Calculated properties

trigonal barium magnesium fluoride (Ba2MgF6) [P-3m1], neutral Li at an interstitial site, 27-atom cell
functional: GGA-PBEsol
remark: doubtful
total spin magnetic moment of the cell: 0.124 Bohr magnetons
maximum local spin moment: 0.006 Bohr magnetons